Co6PtGe4 in P3m1 was studied in SevenNet-0 (machine-learned potential), where its softest optical mode frequency at q = 0 (negative if unstable) equals 35.19 1/cm.
Within PET-OMat-S (machine-learned potential), orthorhombic AgMg2Sr in Cmcm is found to have a softest optical mode frequency at q = 0 (negative if unstable) of 52.46 1/cm.
Within PET-MAD-S 1.6 (machine-learned potential), B5N3PAs in Imm2 is found to have a softest optical mode frequency at q = 0 (negative if unstable) of 184.0 1/cm.
hexagonal AlRbAsH in P63mc was studied in PET-OMAD-S (machine-learned potential), where its softest optical mode frequency at q = 0 (negative if unstable) equals 56.64 1/cm.
tetragonal ScCs2Br5 in P4/mmm was studied in PBEsol, where its softest optical mode frequency at q = 0 (negative if unstable) equals 36.98 1/cm, its ⟨ε∞⟩ equals 3.155, its orientationally averaged refractive index in the long-wavelength limit equals 1.776 and its double refraction (ne − no) equals 0.079.
Within MACE-MPA-0 (machine-learned potential), tetragonal CoPd2Ti in P4/mmm is found to have a softest optical mode frequency at q = 0 (negative if unstable) of 130.0 1/cm.
Mn3TeO8 in P2 was studied in SevenNet-l3i5 (machine-learned potential), where its softest optical mode frequency at q = 0 (negative if unstable) equals 145.8 1/cm.
Within PET-OMat-S (machine-learned potential), Sc5As4S in I4/mmm is found to have a softest optical mode frequency at q = 0 (negative if unstable) of 64.39 1/cm.
Within HSE06, tetragonal Ta7CaO9 in P4/mmm is found to have a softest optical mode frequency at q = 0 (negative if unstable) of -122.9 1/cm.
Within EAM (force field), orthorhombic PtFe3 in Immm is found to have a softest optical mode frequency at q = 0 (negative if unstable) of 107.3 1/cm.
orthorhombic Cu3PtCo3 in Imm2 was studied in PET-OMat-S (machine-learned potential), where its softest optical mode frequency at q = 0 (negative if unstable) equals 59.01 1/cm.
Within PBEsol, trigonal Nb3TiB2Sn2 in P3m1 is found to have a softest optical mode frequency at q = 0 (negative if unstable) of 74.70 1/cm.
monoclinic YLaK2O4 in P2/m was studied in SevenNet-0+D3(BJ) (machine-learned potential), where its softest optical mode frequency at q = 0 (negative if unstable) equals 88.15 1/cm.
tetragonal SnAg2Ni5 in I4/mmm was studied in PBEsol, where its softest optical mode frequency at q = 0 (negative if unstable) equals 106.0 1/cm.
tetragonal InScLa2N in P4/mmm was studied in PBEsol, where its softest optical mode frequency at q = 0 (negative if unstable) equals 71.68 1/cm.
Within MACE-MPA-0 (machine-learned potential), trigonal MnCuRb2Cl6 in P-3m1 is found to have a softest optical mode frequency at q = 0 (negative if unstable) of -40.35 1/cm.
orthorhombic BiIn4Ag2SbSe4 in C222 was studied in PET-MAD-S 1.6+D3(BJ) (machine-learned potential), where its softest optical mode frequency at q = 0 (negative if unstable) equals 20.85 1/cm.
Within WC, rhombohedral AlZnSbSe in R3m is found to have a softest optical mode frequency at q = 0 (negative if unstable) of 45.18 1/cm.
monoclinic ordered GeS0.5Se1.5 in Cm was studied in rVV10, where its softest optical mode frequency at q = 0 (negative if unstable) equals 59.49 1/cm.
tetragonal CdPt6Sc in P4/mmm was studied in HSE06, where its softest optical mode frequency at q = 0 (negative if unstable) equals 80.65 1/cm.
Within PET-OMAD-S (machine-learned potential), MgCu2PbSe4 in I-4 is found to have a softest optical mode frequency at q = 0 (negative if unstable) of 53.04 1/cm.
Within MACE-MPA-0 (machine-learned potential), trigonal Al6NP4As in P3m1 is found to have a softest optical mode frequency at q = 0 (negative if unstable) of 54.56 1/cm.
Within PET-MAD-S 1.6+D3(BJ) (machine-learned potential), trigonal TeAsBr in P3m1 is found to have a softest optical mode frequency at q = 0 (negative if unstable) of 70.39 1/cm.
Within BLYP, tetragonal CdKCl2Br in P4/mmm is found to have a softest optical mode frequency at q = 0 (negative if unstable) of -61.13 1/cm.